Within LDA, Ca2SeF2 [I4/mmm] is found to have a formation energy of -3.45 eV per atom.
HgMgTe2 [P3m1, trigonal] was studied in r2SCAN, where its formation energy equals -0.61 eV per atom.
Within HSE06, Na2KPdCl5F [Cm] is found to have a formation energy of -1.46 eV per atom.
lutetium(III) telluride [P21/m, monoclinic] was studied in SevenNet-0 (machine-learned potential), where its formation energy equals -1.35 eV per atom.
Within rev-vdW-DF2, AuInO2 [P63/mmc, hexagonal] is found to have a formation energy of -1.11 eV per atom.
Within RPA@r²SCAN, scandium oxysulfide [P-3m1, trigonal] is found to have a formation energy of -3.36 eV per atom. As measured, Sc2O2S (hexagonal, P63/mmc) has a formation enthalpy of -1828 kJ/mol (298 K).
Within PBEsol, Cu2CdGeS2Te2 [C2] is found to have a formation energy of -0.27 eV per atom.
LaIrZn [P-6m2] was studied in LDA, where its formation energy equals -0.50 eV per atom.
Mg3Sc4Ti [P4/mmm, tetragonal] was studied in MS-B86bl, where its formation energy equals 0.00 eV per atom.
La2CoSn [R3m] was studied in LDA, where its formation energy equals -0.24 eV per atom.
Within r2SCAN, Au4MnTi [C2/m, monoclinic] is found to have a formation energy of -0.39 eV per atom.
InSiS3 [P-31m] was studied in r²SCAN+D3(BJ), where its formation energy equals -0.81 eV per atom.
Within MACE-MPA-0 (machine-learned potential), C2HfV2 [R-3m, rhombohedral] is found to have a formation energy of -0.57 eV per atom.
Cu2La2Sn [Cmmm, orthorhombic] was studied in PBEsol, where its formation energy equals -0.44 eV per atom.
calcium disulfide [Immm, orthorhombic] was studied in PBEsol, where its formation energy equals -1.34 eV per atom.
CaMg2Ni2 [I4/mmm] was studied in PBEsol, where its formation energy equals -0.06 eV per atom.
HfNi2Si2 [I4/mmm, tetragonal] was studied in HSE06, where its formation energy equals -0.81 eV per atom.
Within r²SCAN+D3(BJ), AlGaS3 [Cc, monoclinic] (remark: doubtful: it includes the strain energy of another functional's geometry) is found to have a formation energy of -1.10 eV per atom.
Within PBEsol, AlNi2Ti [P4/mmm, tetragonal] is found to have a formation energy of -0.53 eV per atom.
I4InKRb2 [P2/m, monoclinic] was studied in PET-OMat-S (machine-learned potential), where its formation energy equals -1.35 eV per atom.
Within BEEF-vdW, N3Ta2W [Cm, monoclinic] is found to have a formation energy of -0.72 eV per atom.
Within PET-OMat-S (machine-learned potential), AuSnZr6 [Pm-3, cubic] is found to have a formation energy of -0.39 eV per atom.
Within rSCAN, Na2S4SiZn [I-4, tetragonal] (remark: doubtful: it includes the strain energy of another functional's geometry) is found to have a formation energy of -1.13 eV per atom.
AgAlS2SnTe2 [C2, monoclinic] was studied in r2SCAN, where its formation energy equals -0.51 eV per atom.